Computed values

1. bare TiC(100), ordered monolayer of the phosphonic acid C12H27O3P (R-PO(OH)2 → RPO3H* + ½ H2, R = dodecyl), 4.29 molecules per nm², 2 per cell: r²SCAN+rVV10 on rev-vdW-DF2 geometries (remark: not checked against measurements) average reaction energy per adsorbate (uncoated surface and gas as reference, negative = favourable) -2.85 eV, work function Φ of the uncoated substrate 4.55 eV
2. hydroxylated rutile SnO2(110), with 4.7 terminal OH and 4.7 bridging OH per nm², ordered monolayer of the silanetriol C12H28O3Si (O-H* + R-Si(OH)3 → O-Si(OH)2R* + H2O, R = dodecyl), 4.66 molecules per nm², 2 per cell: optB88-vdW on rev-vdW-DF2 geometries (remark: not checked against measurements; sensitive to the slab's thickness; the silanes aren't cross-linked; includes a rearrangement of the surface) average reaction energy per adsorbate (uncoated surface and gas as reference, negative = favourable) -1.63 eV
3. bare Au(111) surface, ordered monolayer of the carboxylic acid C8H8O2 (R-COOH → RCOO* + ½ H2, R = benzyl), 3.92 molecules per nm², 2 per cell: rev-vdW-DF2 (remark: not checked against measurements; without the herringbone reconstruction) average reaction energy per adsorbate (uncoated surface and gas as reference, negative = favourable) -0.19 eV, reaction energy per unit area relative to the uncoated surface and gas-phase molecules (negative = favorable) -0.8 eV/nm², work function Φ of the uncoated substrate 5.50 eV
4. bare m-ZrO$_{2}$($\bar{1}$11) surface, ordered monolayer of the amine C6H7N (R-NH2 → RNH2*, R = phenyl), 4.51 molecules per nm², 2 per cell: BEEF-vdW on rev-vdW-DF2 geometries (remark: not checked against measurements) average reaction energy per adsorbate (uncoated surface and gas as reference, negative = favourable) -0.77 eV
5. bare Pt(111) surface, ordered monolayer of the sulfonic acid C4H10O3S (R-SO3H → RSO3* + ½ H2, R = butyl), 4.28 molecules per nm², 2 per cell: r²SCAN+rVV10 on rev-vdW-DF2 geometries (remark: not checked against measurements; includes a rearrangement of the surface) average reaction energy per adsorbate (uncoated surface and gas as reference, negative = favourable) -1.04 eV
6. bare RuAl(110), ordered monolayer of the carboxylic acid C7H6O2 (R-COOH → RCOO* + ½ H2, R = phenyl), 3.19 molecules per nm², 2 per cell: optB88-vdW on rev-vdW-DF2 geometries (remark: not checked against measurements; r2SCAN+rVV10's magnetism here may be an artefact; a carboxylate has bent over, and binds through its carbon too; a ring has leant over, and binds through its carbons) average reaction energy per adsorbate (uncoated surface and gas as reference, negative = favourable) -1.83 eV
7. adsorbate-free hexagonal-phase La$_{2}$O$_{3}$(0001), ordered monolayer of the phosphonic acid C12H27O3P (R-PO(OH)2 → RPO3H* + H*, R = dodecyl, H* on a surface anion), 4.99 molecules per nm², 2 per cell: BEEF-vdW on rev-vdW-DF2 geometries (remark: not checked against measurements; protons moved, so the layer isn't quite the equation's product; includes a rearrangement of the surface) average reaction energy per adsorbate (uncoated surface and gas as reference, negative = favourable) -2.25 eV
8. bare Ag(111), ordered monolayer of the sulfonic acid C18H38O3S (R-SO3H → RSO3* + ½ H2, R = octadecyl), 3.47 molecules per nm², 1 per cell: optB88-vdW on rev-vdW-DF2 geometries (remark: not checked against measurements) average reaction energy per adsorbate (uncoated surface and gas as reference, negative = favourable) -2.98 eV
9. bare CoSi2(111), ending in a Si-Co-Si trilayer, ordered monolayer of the thiol C8H18S (R-SH → RS* + ½ H2, R = octyl), 5.47 molecules per nm², 2 per cell: optB88-vdW on rev-vdW-DF2 geometries (remark: not checked against measurements) average reaction energy per adsorbate (uncoated surface and gas as reference, negative = favourable) -1.37 eV
10. bare rutile TiO2(110), ordered monolayer of the thiol C6H6S (R-SH → RS* + H*, R = phenyl, H* on a surface anion), 5.23 molecules per nm², 2 per cell: BEEF-vdW on rev-vdW-DF2 geometries (remark: not checked against measurements; sensitive to the slab's thickness; not every molecule is bonded to the surface; protons moved, so the layer isn't quite the equation's product) average reaction energy per adsorbate (uncoated surface and gas as reference, negative = favourable) -0.59 eV
11. bare Re(0001) surface, ordered monolayer of the thiol C12H26S (R-SH → RS* + ½ H2, R = dodecyl), 3.81 molecules per nm², 1 per cell: optB88-vdW on rev-vdW-DF2 geometries (remark: not checked against measurements) average reaction energy per adsorbate (uncoated surface and gas as reference, negative = favourable) -3.38 eV
12. bare tetragonal SrTiO3(001), TiO2-ended, ordered monolayer of the thiol C6H6S (R-SH → RS* + H*, R = phenyl, H* on a surface anion), 2.2 molecules per nm², 2 per cell: rev-vdW-DF2 (remark: not checked against measurements) average reaction energy per adsorbate (uncoated surface and gas as reference, negative = favourable) -1.65 eV, reaction energy per unit area relative to the uncoated surface and gas-phase molecules (negative = favorable) -3.6 eV/nm²
13. (0001)-oriented α-Al$_{2}$O$_{3}$ with a hydroxylated surface (15.3 bridging OH sites/nm²), ordered monolayer of the aminosilane C10H16F9NSi (O-H* + R-SiMe2(NMe2) → O-SiMe2R* + HNMe2, R = 1H,1H,2H,2H-perfluorohexyl), 2.56 molecules per nm², 2 per cell: rev-vdW-DF2 (remark: not checked against measurements) average reaction energy per adsorbate (uncoated surface and gas as reference, negative = favourable) -0.68 eV, reaction energy per unit area relative to the uncoated surface and gas-phase molecules (negative = favorable) -1.7 eV/nm²
14. bare Al(111), ordered monolayer of the thiol C10H5F17S (R-SH → RS* + ½ H2, R = 1H,1H,2H,2H-perfluorodecyl), 3.63 molecules per nm², 1 per cell: r²SCAN+rVV10 on rev-vdW-DF2 geometries (remark: not checked against measurements; a thicker slab binds a little more weakly) average reaction energy per adsorbate (uncoated surface and gas as reference, negative = favourable) -1.97 eV
15. bare WC(0001), ending in W, ordered monolayer of the carboxylic acid C19H38O2 (R-COOH → RCOO* + ½ H2, R = octadecyl), 5.47 molecules per nm², 2 per cell: BEEF-vdW on rev-vdW-DF2 geometries (remark: not checked against measurements; a carboxylate has bent over, and binds through its carbon too) average reaction energy per adsorbate (uncoated surface and gas as reference, negative = favourable) -2.35 eV
16. bare Ta(110) surface, ordered monolayer of the phosphonic acid C12H11O3P (R-PO(OH)2 → RPO3H* + ½ H2, R = biphenyl-4-yl), 3.72 molecules per nm², 2 per cell: BEEF-vdW on rev-vdW-DF2 geometries (remark: not checked against measurements) average reaction energy per adsorbate (uncoated surface and gas as reference, negative = favourable) -3.12 eV, work function Φ of the uncoated substrate 5.01 eV
17. bare GaN(10-10), ordered monolayer of the carboxylic acid C13H23F3O2 (R-COOH → RCOO* + H*, R = 12,12,12-trifluorododecyl, H* on a surface anion), 2.43 molecules per nm², 2 per cell: optB88-vdW on rev-vdW-DF2 geometries (remark: not checked against measurements) average reaction energy per adsorbate (uncoated surface and gas as reference, negative = favourable) -4.83 eV
18. clean AlN(10$\bar{1}$0) surface, ordered monolayer of the amine C8H19N (R-NH2 → RNH2*, R = octyl), 2.59 molecules per nm², 2 per cell: optB88-vdW on rev-vdW-DF2 geometries (remark: not checked against measurements; protons moved, so the layer isn't quite the equation's product) average reaction energy per adsorbate (uncoated surface and gas as reference, negative = favourable) -3.39 eV
19. bare Ti(0001) surface, ordered monolayer of the phosphonic acid C4H11O3P (R-PO(OH)2 → RPO3H* + ½ H2, R = butyl), 3.37 molecules per nm², 1 per cell: optB88-vdW on rev-vdW-DF2 geometries (remark: not checked against measurements; r2SCAN+rVV10's magnetism here may be an artefact; a packing that reacted further is lower, so the layer may not last; without spin, though the layer may be magnetic) average reaction energy per adsorbate (uncoated surface and gas as reference, negative = favourable) -4.41 eV
20. bare Ru(0001) surface, ordered monolayer of the phosphonic acid C18H39O3P (R-PO(OH)2 → RPO3* + H2, R = octadecyl), 3.97 molecules per nm², 1 per cell: BEEF-vdW on rev-vdW-DF2 geometries (remark: not checked against measurements) average reaction energy per adsorbate (uncoated surface and gas as reference, negative = favourable) -2.60 eV, work function Φ of the uncoated substrate 5.23 eV
21. bare Rh(111) surface, ordered monolayer of the thiol C10H5F17S (R-SH → RS* + ½ H2, R = 1H,1H,2H,2H-perfluorodecyl), 2.3 molecules per nm², 1 per cell: BEEF-vdW on rev-vdW-DF2 geometries (remark: not checked against measurements) average reaction energy per adsorbate (uncoated surface and gas as reference, negative = favourable) -2.23 eV, work function Φ of the uncoated substrate 5.36 eV
22. bare rutile GeO2(110), ordered monolayer of C6H6O (R-OH → RO* + H*, R = phenyl, H* on a surface anion), 4.2 molecules per nm², 3 per cell: rev-vdW-DF2 (remark: not checked against measurements; sensitive to the slab's thickness; protons moved, so the layer isn't quite the equation's product) average reaction energy per adsorbate (uncoated surface and gas as reference, negative = favourable) -1.45 eV, reaction energy per unit area relative to the uncoated surface and gas-phase molecules (negative = favorable) -6.1 eV/nm²
23. hydroxylated monoclinic HfO2(001), with 7.6 bridging OH per nm², ordered monolayer of the aminosilane C16H37NSi (O-H* + R-SiMe2(NMe2) → O-SiMe2R* + HNMe2, R = dodecyl), 2.53 molecules per nm², 2 per cell: BEEF-vdW on rev-vdW-DF2 geometries (remark: not checked against measurements) average reaction energy per adsorbate (uncoated surface and gas as reference, negative = favourable) -1.30 eV
24. bare Nb(110) surface, ordered monolayer of the thiol C12H26S (R-SH → RS* + ½ H2, R = dodecyl), 3.72 molecules per nm², 2 per cell: rev-vdW-DF2 (remark: not checked against measurements) average reaction energy per adsorbate (uncoated surface and gas as reference, negative = favourable) -3.67 eV, reaction energy per unit area relative to the uncoated surface and gas-phase molecules (negative = favorable) -13.7 eV/nm², work function Φ of the uncoated substrate 4.69 eV
25. clean NiAl(110) surface, ordered monolayer of the alcohol C18H38O (R-OH → RO* + ½ H2, R = octadecyl), 4.33 molecules per nm², 1 per cell: rev-vdW-DF2 (remark: not checked against measurements) average reaction energy per adsorbate (uncoated surface and gas as reference, negative = favourable) -2.44 eV, reaction energy per unit area relative to the uncoated surface and gas-phase molecules (negative = favorable) -10.6 eV/nm², work function Φ of the uncoated substrate 4.90 eV
26. bare Ir(111) surface, ordered monolayer of the alkyne C8H6 (R-C≡CH → RCC* + ½ H2, R = phenyl), 3.93 molecules per nm², 2 per cell: BEEF-vdW on rev-vdW-DF2 geometries (remark: not checked against measurements; a thicker slab probably binds a little more strongly) average reaction energy per adsorbate (uncoated surface and gas as reference, negative = favourable) -1.56 eV
27. clean MgO(100) surface, ordered monolayer of the sulfonic acid C10H5F17O3S (R-SO3H → RSO3* + H*, R = 1H,1H,2H,2H-perfluorodecyl, H* on a surface anion), 2.84 molecules per nm², 1 per cell: optB88-vdW on rev-vdW-DF2 geometries (remark: not checked against measurements) average reaction energy per adsorbate (uncoated surface and gas as reference, negative = favourable) -3.26 eV
28. uncovered β-Mo$_{2}$N (001) surface, ordered monolayer of the carboxylic acid C9H18O2 (R-COOH → RCOO* + ½ H2, R = octyl), 3.69 molecules per nm², 2 per cell: BEEF-vdW on rev-vdW-DF2 geometries (remark: not checked against measurements; r2SCAN+rVV10's magnetism here may be an artefact; the uncoated surface has a lower, rebuilt form) average reaction energy per adsorbate (uncoated surface and gas as reference, negative = favourable) -2.57 eV
29. clean ZrN(100) surface, ordered monolayer of the carboxylic acid C13H26O2 (R-COOH → RCOO* + ½ H2, R = dodecyl), 3.82 molecules per nm², 2 per cell: rev-vdW-DF2 (remark: not checked against measurements) average reaction energy per adsorbate (uncoated surface and gas as reference, negative = favourable) -3.86 eV, reaction energy per unit area relative to the uncoated surface and gas-phase molecules (negative = favorable) -14.7 eV/nm², work function Φ of the uncoated substrate 2.73 eV
30. Si(111), with one H on each top Si atom, ordered monolayer of the alkene C8H7F9 (Si-H* + R-CH=CH2 → Si-CH2CH2R*, R = 1H,1H,2H,2H-perfluorohexyl), 2.23 molecules per nm², 2 per cell: r²SCAN+rVV10 on rev-vdW-DF2 geometries (remark: not checked against measurements) average reaction energy per adsorbate (uncoated surface and gas as reference, negative = favourable) -1.95 eV